Simulation summary

Compound & Symmetry & Functional & Remark & ΔH_mix relative to Ca₃AlO (Pm3̄m) and Ca₃FeO (Pm3̄m) [meV atom⁻¹] \\
\hline
cubic calcium aluminum iron oxide Ca₆AlFeO₂ & Fm3̄m, #225 & LDA (VWN) & doubtful: it includes the strain energy of another functional's geometry & 15.30 \\